amorphous InGaZnO4, Zn atom (bonded to 5 O; 3.03 Å from the defect) at an O vacancy holding one H (charge -1; as H on metal; the missing O was bonded to 3 In and 1 Zn; nearest metals Zn at 1.6 Å, In at 1.9 Å, In at 2.4 Å, In at 2.4 Å and Ga at 3.5 Å) / LAK on r²SCAN geometries (remark: such values missed their lab check; a learned potential made the glass; metals trap two of the electrons, and in HSE06 such forms are almost never as stable as charge +1) / ⁶⁷Zn C_Q 15.7 MHz